Simulation summary

crystal	symmetry	system	method	calculated minimum direct energy gap [eV]
Sr3ZrTi2O9	No. 164	-	optB88-vdW	2.458
LiAgIn2Se4	No. 82	-	r²SCAN+D3(BJ)	1.322
YHfNO2	No. 51	-	HSE06@PBE	2.364
ScAlO3	No. 160	-	GW (G0W0@PBE)	6.416
Sc2InN3	Immm	-2% uniaxial strain along [010]	DFT-LDA	1.397
O3-NaCoO2	No. 166	+3% [1-100] uniaxial strain	GW (G0W0@PBEsol)	1.663
Hf2SnPtS8	No. 10	-2.4% [100] uniaxial strain	GW (G0W0@PBE)	1.490
InAlO3	R32	-	LAK	3.831
Mo4S7Se	Cm	+0.5% uniaxial strain along [010]	r²SCAN+D3(BJ)	1.519
Ca2InTaO6	I4/m	-	HSE06@PBE	5.864
PbZn3Se2Te2	Pm	-	HSE06@PBE	1.677
ZrCl4	No. 13	-	PBE0	5.653